First-principles data

## Sc2NbRu5B2 (space group P4/mbm)
r²SCAN results
imaginary part of the interband dielectric function at 0.5 eV: 61
imaginary part of the interband dielectric function at 0.75 eV: 49
imaginary part of the interband dielectric function at 1 eV: 29
imaginary part of the interband dielectric function at 1.25 eV: 19
imaginary part of the interband dielectric function at 1.5 eV: 15
imaginary part of the interband dielectric function at 2 eV: 20

## BaCrSe₂F (space group #11)
r²SCAN results
effective density of states in the valence band at room temperature: 1.6e+19 cm^-3
splitting between the top valence band and the next same-spin band: 0.30 eV
energy offset to the valence-band maximum of the other spin channel: 0.20 eV